| Compound | Theory | Remark | Threshold voltage shift [V] | Increase in total thickness (Δd) [Å] | per-cation energy referenced to the corresponding crystalline oxide [eV] |
|---|---|---|---|---|---|
| amorphous SiO2/HfO2 with a mixed-oxide dipole layer (50% Be, 50% Li) | r2SCAN meta-GGA | a learned potential made the glass | -0.491 | 1.05 | -0.126 |
| amorphous SiO2/HfO2 with a mixed-oxide dipole layer (75% Li, 25% Ca) | r2SCAN meta-GGA | a learned potential made the glass | -0.872 | 1.22 | -0.686 |
| amorphous SiO2/HfO2 with an oxide layer of 50% Tc and 50% Zr | r2SCAN meta-GGA | a learned potential made the glass | -0.259 | 4.34 | 0.161 |
| amorphous SiO2/HfO2 with an oxide layer of 75% P and 25% Zr | r2SCAN meta-GGA | a learned potential made the glass | -0.471 | 3.62 | -0.534 |
| amorphous SiO2/HfO2 with a mixed-oxide dipole layer (75% Sc, 25% Zr) | r2SCAN meta-GGA | a learned potential made the glass | -0.124 | 2.23 | 0.237 |
| amorphous SiO2/HfO2 with a mixed-oxide dipole layer (75% Ta, 25% C) | r2SCAN meta-GGA | a learned potential made the glass | -0.444 | 3.44 | 0.188 |
| amorphous SiO2/HfO2 with an oxide layer of 50% Nd and 50% Sm | r2SCAN meta-GGA | a learned potential made the glass | -0.562 | 2.79 | -0.249 |
| amorphous SiO2/HfO2 with a mixed-oxide dipole layer (50% Li, 50% Mg) | r2SCAN meta-GGA | a learned potential made the glass | -0.678 | 1.22 | -0.302 |
| amorphous SiO2/HfO2 with a mixed-oxide dipole layer (75% W, 25% Ga) | r2SCAN meta-GGA | a learned potential made the glass | 0.032 | 3.81 | 0.154 |
| amorphous SiO2/HfO2 with a mixed-oxide dipole layer (75% Ho, 25% Sc) | r2SCAN meta-GGA | a learned potential made the glass | -0.312 | 2.36 | 0.040 |
| amorphous SiO2/HfO2 with a mixed-oxide dipole layer (75% Gd, 25% P) | r2SCAN meta-GGA | a learned potential made the glass | -0.427 | 2.97 | -0.466 |
| amorphous SiO2/HfO2 with an oxide layer of 50% Ce and 50% Dy | r2SCAN meta-GGA | a learned potential made the glass | -0.493 | 2.77 | 0.264 |
| amorphous SiO2/HfO2 with a mixed-oxide dipole layer (75% Y, 25% Ag) | r2SCAN meta-GGA | a learned potential made the glass | -0.725 | 2.42 | 0.018 |
| amorphous SiO2/HfO2 with an oxide layer of 50% Ac and 50% Al | r2SCAN meta-GGA | a learned potential made the glass | -0.325 | 2.66 | -0.267 |
| amorphous SiO2/HfO2 with an oxide layer of 75% Dy and 25% Ba | r2SCAN meta-GGA | a learned potential made the glass | -0.667 | 2.69 | -0.510 |
| amorphous SiO2/HfO2 with an oxide layer of 75% Y and 25% Ca | r2SCAN meta-GGA | a learned potential made the glass | -0.576 | 2.41 | -0.171 |